First-principles data

We ran r2SCAN on ZrTa2Mn3 (P4/mmm) and found that its reflectance (450 nm) is 59 %, its reflectance (550 nm) is 58 %, its reflectance (633 nm) is 56 % and its reflectance (650 nm) is 56 %.
We ran r2SCAN on Ti2PS (R3m) and found that its reflectance (450 nm) is 34 %, its reflectance (550 nm) is 47 %, its reflectance (633 nm) is 57 % and its reflectance (650 nm) is 58 %.
We ran r2SCAN on SrTa2Nb2O6 (P4/mmm) and found that its reflectance (450 nm) is 37 %, its reflectance (550 nm) is 42 %, its reflectance (633 nm) is 34 % and its reflectance (650 nm) is 34 %.
When BaPd5Bi2 (Immm) is calculated with r2SCAN, the reflectance (450 nm) is 46 %, the reflectance (550 nm) is 52 %, the reflectance (633 nm) is 54 % and the reflectance (650 nm) is 55 %.